Computed values

Au solute at the Σ13 (431)/[$\bar{1}$11] symmetrical tilt grain boundary of bcc Mo, 1.01 nm² per solute atom by RPBE (remark: the same calculation in r2SCAN missed its lab check) → E$_{seg}$ at the most favorable segregation site, relative to a substitutional site in bulk Mo (negative if bound) -0.71 eV